crystal	symmetry	system	method	theoretical smallest direct gap [eV]
CuAlF6(11-20) surface	R-3	t_film = 4.8 Å	SOGGA	0.649
SrAlSiH	-	slab model of the (11-20) surface, ca. 8 Å thick	HISS	1.376
BaCdOPo	P6_3mc	-	HSE06	1.461
PbSnPo2(10-10) surface	R-3m	t_film = 8.0 Å	HSE06	0.889
NaSrAs	F-43m	-	PBEsol	1.483
ZnPS3	R-3	sheet, 2 layers	rVV10	2.231
MgSn7O8	Amm2	sheet, 2 layers	rMS-RPBEl	1.669
Ag2CdGeSe3Te	Cm	(010) surface, 4.2 Å film	PBEsol	1.667